Within DFT-HSE06, Mn3HgS4 (space group Pmm2) (remark: not the ground state) is found to have a formation energy per atom of -0.9 eV atom⁻¹. GeSe (space group Pmma, No. 51) was studied in r²SCAN+rVV10, where its lattice parameter a equals 4.164 Å, its unit cell dimension b equals 3.588 Å, its lattice constant c equals 7.698 Å, its D_calc equals 4.378 g cm⁻³, its mean nearest-neighbor separation equals 2.375 Å and its shortest Ge nearest-neighbor distance equals 2.375 Å. Experiment gives GeSe (Pnma) a density of 5.6 g/cm³. VRbCsF2Br4 (space group I-4m2, No. 119) was studied in MS2, where its magnetic moment equals 0.1 μ_B/atom. Within DFT-r2SCAN, Mn2W5 (space group C2/m) is found to have an electronic density of states near the Fermi level (within about 0.2 eV) of 0.706 states/eV per atom, a spin polarization ratio near the Fermi energy of 39.20 % and a maximum site-projected spin moment of 2.684 μB. CuSr (space group I4/mmm, No. 139) was studied in DFT-r2SCAN, where its electronic density of states near the Fermi level (within about 0.2 eV) equals 0.453 states/eV per atom and its E − E(P63/mmc) equals 99.13 meV/atom. Within DFT-HSE06, Hg4Mg3Se7 (space group R3m, No. 160) (R3m ordering, 29% unlike pairs) is found to have a computed VBM–CBM gap of 0.6 eV. ordered InP0.2Sb0.8 (space group Cmmm, No. 65) (at p = 3 GPa) was studied in DFT-r2SCAN, where its volume per atom equals 26 A^3/atom. W2Zr2N3 (space group C2/m, No. 12) (uniaxial strain ε = +0.8% along [100]) was studied in MVS, where its electronic density of states near the Fermi level (within about 0.2 eV) equals 0.234 states/eV per atom. Within DFT-r2SCAN, PbIr3Ca2 (space group R-3m, No. 166) is found to have a D_calc of 12.07 g cm⁻³, a mean nearest-neighbor separation of 2.894 Å, a lattice parameter a of 5.560 Å, a lattice constant c of 13.32 Å and a mean distance between the lead site and the 6 closest atoms of 2.739 Å. Within DFT-PBEsol, MAX-phase GaTi2C (uniaxial strain ε = +1.2% along [0001]) is found to have an electronic density of states near the Fermi level (within about 0.2 eV) of 0.335 states/eV per atom, an E_strained − E_unstrained of 1.449 meV/atom and a stress along the uniaxial loading direction (positive for tension) of 3.072 GPa. Within OFR2, SnLu2Te (space group I-42d, No. 122) (remark: doubtful: it includes the strain energy of another functional's geometry) is found to have a formation energy per atom of -0.5 eV atom⁻¹. NbNi (space group Pm-3m, No. 221) was studied in DFT-HSE06, where its computed VBM–CBM gap equals 0.0 eV. Within DFT-PBEsol, GaAl2Ru12 (space group I4/m, No. 87) is found to have a volume per atom of 13 A^3/atom. Within PET-OMAD-S (machine-learned potential), Sc3S2 (space group R-3m, No. 166) (-4.5% biaxial strain parallel to (10-10)) is found to have a volume per atom of 18 A^3/atom. ScAgSiSe4 (space group I-4, No. 82) was studied in DFT-PBEsol, where its total (electronic + ionic) dielectric constant equals 11. Ni4BPb (space group P4/mmm, No. 123) was studied in PET-OMat-S (machine-learned potential), where its K0 equals 137 GPa. Within vdW-DF3-opt2, NaGaS2 (space group I-42d) is found to have a formation energy per atom of -1.0 eV atom⁻¹. Within DFT-PBEsol, CsKCd2As2 (space group P3m1) is found to have a computed VBM–CBM gap of 0.0 eV. Within DFT-r2SCAN, SnFeBiSrO6 (space group R3, No. 146) (remark: not the ground state) is found to have a Voigt–Reuss–Hill shear modulus of 67.01 GPa, a VRH-averaged elastic modulus E of 173.8 GPa, a C11 of 253.9 GPa, a C12 of 129.4 GPa, a C13 of 79.01 GPa and a C33 of 214.7 GPa. Within PET-OMAD-S (machine-learned potential), Zr3HfSb2P2 (space group P3m1, No. 156) is found to have a C44 of 117.2 GPa, a Poisson's ratio (Voigt–Reuss–Hill average) of 0.254, a longitudinal acoustic velocity (polycrystalline average) of 5.238 km s⁻¹, a polycrystalline transverse sound velocity of 3.010 km s⁻¹ and a Debye temperature ΘD from the average sound velocity of 363.9 K. Within EV93, Sn3HfS4Se2Te2 (space group Cm, No. 8) is found to have an electronic density of states near the Fermi level (within about 0.4 eV) of 0.194 states/eV per atom. Within rVV10, C5H8F4N2O (space group C2/c) (-0.75% biaxial strain in the (001) plane) (remark: doubtful) is found to have an average electron effective mass of 3.35 m_0. Within PET-OMAD-S (machine-learned potential), Mg3Sn2S3Te2 (space group R3m) is found to have a Voigt–Reuss–Hill shear modulus of 27.03 GPa, a VRH-averaged elastic modulus E of 69.55 GPa, a Poisson's ratio (Voigt–Reuss–Hill average) of 0.287, a longitudinal acoustic velocity (polycrystalline average) of 4.352 km s⁻¹, a polycrystalline transverse sound velocity of 2.380 km s⁻¹ and a Debye temperature ΘD from the average sound velocity of 277.7 K. Zr4C (space group Pm-3m, No. 221) was studied in PET-OMat-S (machine-learned potential), where its volume per atom equals 20 A^3/atom. VTi2Se6 (space group C2/m, No. 12) was studied in PET-OMat-S (machine-learned potential) (remark: doubtful: it includes the strain energy of another functional's geometry), where its formation energy per atom equals -1.0 eV atom⁻¹. Within optPBE-vdW, Mn3TaZr2 (space group P4/mmm, No. 123) (uniaxial strain ε = +0.8% along [001]) is found to have a magnetic moment of 0.2 μ_B/atom. Ti2Fe2RhPdAl2 (space group P-4m2) was studied in DFT-PBEsol (remark: doubtful), where its magnetic moment equals 0.0 μ_B/atom. Within BLYP, Cu2CoO3 (space group Cmmm, No. 65) (remark: not the ground state) is found to have a magnetic moment of 0.5 μ_B/atom. Within PET-MAD-S 1.6+D3(BJ) (machine-learned potential), InAlPAs (space group P3m1) is found to have a volume per atom of 24 A^3/atom. Within EAM (force field), TaNi7 (space group I4/mmm) is found to have a K0 of 196 GPa. Sn2HfSSe5 (space group P3m1, No. 156) (uniaxial strain ε = +1.5% along [1-100]) was studied in B1WC, where its computed smallest direct gap equals 1.816 eV. Within PET-OMAD-S (machine-learned potential), MgInLaTeSe2 (space group Pm, No. 6) (remark: without LO-TO splitting) is found to have a top zone-centre optical mode of 299 1/cm.